| Formula | Symmetry | System | Method | E_surf [J m⁻²] |
|---|---|---|---|---|
| MnFeSi2(11-1) surface | P2_1, no. 4 | - | r²SCAN | 2.02 |
| Al2SiS(110) surface | I-42d, no. 122 | - | r²SCAN | 0.83 |
| CsCuO | Cmcm | (110) surface | r²SCAN+rVV10 | 0.26 |
| La3Ru8B6(010) surface | Fmmm, no. 69 | - | r²SCAN | 1.72 |